{"compound": "CMo3N3Ta", "space_group": "P3m1", "system": "carbon-site silicon (Si_C), 1 out of 4", "method": "vdW-DF-cx", "remark": "doubtful: the average over energy may be far from the value at the Fermi level itself, and can even change the other way", "DOS near E_F (about ±0.4 eV) [states/eV per atom]": 0.335}
{"compound": "GdCuGa3", "space_group": "I4mm", "system": "(100) surface, 6.1 Å film", "method": "HSE06", "DOS near E_F (about ±0.2 eV) [states/eV per atom]": 0.397, "near-E_F spin polarization [%]": 17.30, "largest atomic spin magnetic moment [μ_B]": 7.184}
{"compound": "AcHgIO6", "space_group": "P312", "system": "neutral hydrogen interstitial defect (H_i), 27-atom simulation cell", "method": "r2SCAN", "largest host-atom relaxation distance [Å]": 0.702}
{"compound": "STe7W4", "space_group": "P1", "system": "tungsten-site tantalum (Ta_W) (site 1 of 4), 1 out of 8", "method": "r2SCAN+rVV10", "a [Å]": 3.516, "unit cell dimension b [Å]": 6.084, "c-axis lattice parameter [Å]": 14.41, "average distance from the impurity site to the 6 nearest atoms [Å]": 2.703, "relative change in volume per atom [%]": 0.407}
{"compound": "SrPd5Bi2", "space_group": "Immm", "method": "PBEsol", "DOS near E_F (about ±0.2 eV) [states/eV per atom]": 0.516}
{"compound": "CoPd8", "space_group": "I4/mmm", "system": "neutral boron interstitial defect (B_i), 27-atom simulation cell", "method": "r2SCAN", "DOS near E_F (about ±0.4 eV) [states/eV per atom]": 0.939, "largest atomic spin magnetic moment [μ_B]": 2.371}
{"compound": "Ge4SiSn3", "space_group": "Pmm2", "system": "tin-site indium (In_Sn) (next to 2 Ge and 2 Sn), 1 out of 12", "method": "LDA", "remark": "doubtful: it includes the strain energy of another functional's geometry", "substitution energy E_sub [eV]": 0.15}
{"compound": "Rb2MoO2S2", "space_group": "C2/c", "system": "(001) surface, 12.7 Å film", "method": "optB88-vdW", "IP [eV]": 5.83}
{"compound": "Al2MgPdPt2Zr3", "space_group": "Amm2", "method": "PBEsol", "atomic volume [Å^3/atom]": 17.8}
{"compound": "Mo3Ta5", "space_group": "Pmm2", "system": "neutral tantalum on the molybdenum site (Ta_Mo) (next to 4 Mo and 4 Ta), 32-atom supercell, Mo-rich conditions", "method": "r2SCAN", "formation energy [eV]": 0.38}
{"compound": "D019 Ir3W", "space_group": "P63/mmc", "system": "iridium-site cobalt (Co_Ir), 1 out of 18", "method": "SOGGA", "DOS near E_F (about ±0.4 eV) [states/eV per atom]": 0.592}
{"compound": "CHfN2Zr2", "space_group": "I4/mmm", "system": "carbon-site oxygen (O_C), 1 out of 5", "method": "rMGGAC", "DOS near E_F (about ±0.4 eV) [states/eV per atom]": 0.291}